Simulation summary

formula; space group; system; method; remark; result
MgVO3; Pnma, No. 62; -; r2SCAN+U; -; "vibrational free energy (50 K) 71 meV/atom; vibrational free energy (100 K) 70 meV/atom; vibrational free energy (200 K) 63 meV/atom; vibrational free energy (298 K) 50 meV/atom; vibrational free energy (600 K) -27 meV/atom; vibrational free energy (1000 K) -183 meV/atom"
BaIrF6; R-3, No. 148; -; r²SCAN; -; "rms displacement along one axis at 0 K (Ba) 0.039 Å; rms displacement along one axis at 0 K (Ir) 0.031 Å; rms displacement along one axis at 0 K (F) 0.065 Å"
BaAg2SnSe2S2; C2, No. 5; -; r2SCAN+SOC; The undoped crystal's own electrons and holes change the coefficient by 10 μV/K or more up to 10¹⁸ per cm³ at 900 K, and the second set's often at heavier doping and lower temperature too. Those values hang on the gap, and on giving electrons and holes the same relaxation time. r2SCAN usually makes a gap too narrow. HSE06 gives these bands a gap of 1.10 eV; "undoped conductivity over relaxation time (300 K) 9.7e-06 ×10¹⁸ per Ω m s; undoped conductivity over relaxation time (600 K) 0.0082 ×10¹⁸ per Ω m s; undoped conductivity over relaxation time (900 K) 0.098 ×10¹⁸ per Ω m s"
Cu2SiTe2Se; Cmc21; at 300 K; r²SCAN; -; "median free path (heat carriers) 120 nm; median speed (heat carriers) 2.0 km/s; median lifetime (heat carriers) 53 ps"
TiMnCoGe; F-43m, No. 216; -; r²SCAN; without LO-TO splitting; top optical phonon 298 cm⁻¹
Sr3V2O6; P-1; -; r2SCAN+U; -; "mean phonon frequency (Sr) 148 cm-1; mean phonon frequency (V) 287 cm-1; mean phonon frequency (O) 381 cm-1"
wurtzite CuI; P63mc; -; r2SCAN+rVV10; -; "mean phonon frequency (Cu) 109 cm-1; mean phonon frequency (I) 103 cm-1"
ganomalite (Ca5Pb9MnSi9O33); -; -; r2SCAN+U; -; "vibrational free energy (50 K) 72 meV/atom; vibrational free energy (100 K) 69 meV/atom; vibrational free energy (200 K) 56 meV/atom; vibrational free energy (298 K) 37 meV/atom; vibrational free energy (600 K) -59 meV/atom; vibrational free energy (1000 K) -239 meV/atom"
AuAsO3; C2/m; at 300 K; r²SCAN; -; "cubic forces at classical thermal displacements percent of harmonic 12; four phonon percent of heat carrying phonons scattering 10; tunnelling percent of conductivity 1"
CuCo4AlSe8; F-43m, No. 216; -; r²SCAN; without LO-TO splitting; top optical phonon 354 cm⁻¹
Ba3CoRu2O9; P-3m1; at 300 K; r2SCAN+U; -; "lattice thermal conductivity 6.3 W/(m K); isotopically pure lattice thermal conductivity 6.4 W/(m K); lattice thermal conductivity in 100 nm grains 4.3 W/(m K); lattice thermal diffusivity 2.4 mm²/s; isochoric heat capacity 2.60 MJ/(m³ K); heat capacity weighted anharmonic linewidth percent of frequency 1.6"
Cd(BH4)2; P4_2nm, No. 102; conduction electrons; HSE06+SOC; -; "highest power factor over relaxation time (300 K) 3.3 ×10¹⁰ W/(m K² s); highest power factor over relaxation time (600 K) 11 ×10¹⁰ W/(m K² s); highest power factor over relaxation time (900 K) 22 ×10¹⁰ W/(m K² s)"